Formula  Symmetry  Case  expt.  Method  Remark  Surface energy σ [J m⁻²]
(010)-oriented orthorhombic Ga5P3Sb2 surface  Imm2, #44  10.1 Å thick  -  MS-B86bl  doubtful: it includes the strain energy of another functional's geometry  0.48
SrNiAl2  R3m  (11-20) surface, 6.3 Å film  -  vdW-DF3-opt1  doubtful: it includes the strain energy of another functional's geometry  1.12
Mg4Pt2GaGe  P-6m2  (11-20) surface, 8.7 Å film  -  DFT (PBEsol)  -  1.18
LaNiCuAl2  P4/nmm  (100) surface, 10.6 Å film  -  WC  doubtful: it includes the strain energy of another functional's geometry  1.38
MgRh4Se8  F-43m  (001) surface, 10.4 Å film  -  DFT-LDA  doubtful: it includes the strain energy of another functional's geometry  0.54
(0001)-oriented D019 MoIr3 surface  -  6.6 Å thick  -  r²SCAN+SOC  -  2.66
(10-10)-oriented hexagonal Mg3Y3Pt2Al surface  P-62m, #189  19.3 Å thick  -  HISS+SOC  doubtful: it includes the strain energy of another functional's geometry  1.27
MgCuP  P63mc  (10-10) surface, 13.7 Å film  -  DFT (PBEsol)  -  1.35
SrAl2H2  P-3m1  (11-20) surface, 11.3 Å film  -  DFT (r2SCAN)  doubtful: it includes the strain energy of another functional's geometry  1.20
(100)-oriented tetragonal Ti2Au3 surface  P4/nmm, #129  6.7 Å thick  -  DFT (r2SCAN)  doubtful: it includes the strain energy of another functional's geometry  1.89
(0001)-oriented rhombohedral MnCo3 surface  R-3m, #166  15.8 Å thick  -  hybrid DFT (HSE06)  doubtful: it includes the strain energy of another functional's geometry  1.71
(10-10)-oriented rhombohedral In3Se surface  R-3m, #166  4.5 Å thick  -  hybrid DFT (HSE06)  doubtful: it includes the strain energy of another functional's geometry  0.31
(101)-oriented tetragonal FeIr3Ga2 surface  P4/mmm, #123  5.7 Å thick  -  hybrid DFT (HSE06)  doubtful: it includes the strain energy of another functional's geometry  2.40
(001)-oriented orthorhombic Ca3InN3 surface  Cmcm, #63  7.5 Å thick  -  SevenNet-l3i5 (machine-learned potential)  -  0.52
(010)-oriented monoclinic RuPtO4 surface  P2_1/c, #14  9.0 Å thick  -  optB86b-vdW  doubtful: it includes the strain energy of another functional's geometry  1.75
SrMoNiP2  I-4m2  (100) surface, 3.9 Å film  -  HISS  doubtful: it includes the strain energy of another functional's geometry  1.07
(100)-oriented β-bismuth fluoride surface  -  6.5 Å thick  -  r²SCAN+D4  -  0.55
Fe7Ir  I4/mmm  (100) surface, 6.0 Å film  -  r²SCAN+rVV10  doubtful: it includes the strain energy of another functional's geometry  2.86
(100)-oriented tetragonal AgSn4Sb5 surface  I4/mmm, #139  8.5 Å thick  -  DFT-LDA  doubtful: it includes the strain energy of another functional's geometry  0.47
(11-20)-oriented hexagonal IrRhZn4Si2 surface  P-6m2, #187  8.1 Å thick  -  HISS  doubtful: it includes the strain energy of another functional's geometry  1.57
UNi2As2  P4/nmm  (100) surface, 4.1 Å film  -  BEEF-vdW  doubtful: it includes the strain energy of another functional's geometry  0.85
Ag5Al3  C2/m  (100) surface, 9.2 Å film  -  hybrid DFT (HSE06)  doubtful: it includes the strain energy of another functional's geometry  0.81
(10-11)-oriented 4H-elemental silver surface  -  4.2 Å thick  Ag (Fm-3m): mean surface energy 1.14 J/m²  CHGNet 0.3.0 (machine-learned potential)  -  0.57
(001)-oriented monoclinic Pd5Se2 surface  C2/c, #15  10.9 Å thick  -  DFT (r2SCAN)  -  0.79
(11-20)-oriented rhombohedral Li2MgZnN2 surface  R3m, #160  3.5 Å thick  -  r²SCAN+D4  -  1.19
(10-10)-oriented trigonal MgY2S3 surface  P-3m1, #164  9.8 Å thick  -  DFT-LDA  doubtful: it includes the strain energy of another functional's geometry  1.60
(110)-oriented cubic TiPdCuIn surface  F-43m, #216  8.9 Å thick  -  DFT-LDA  doubtful: it includes the strain energy of another functional's geometry  1.89
Ba3Ag2Sn2  C2/m  (010) surface, 7.4 Å film  -  DFT (r2SCAN)  -  0.66
(100)-oriented tetragonal Be2SnGeP4 surface  I-4, #82  13.2 Å thick  -  DFT-LDA  doubtful: it includes the strain energy of another functional's geometry  1.17
(110)-oriented monoclinic V2TaNb2C5 surface  C2/m, #12  11.6 Å thick  -  PET-OMat-S (machine-learned potential)  -  2.79
(100)-oriented orthorhombic ScAlGe surface  Cmcm, #63  7.9 Å thick  -  hybrid DFT (HSE06)  doubtful: it includes the strain energy of another functional's geometry  1.31
(110)-oriented monoclinic La3Ag4Sn2Ge2 surface  C2/m, #12  19.4 Å thick  -  DFT (PBEsol)  -  1.15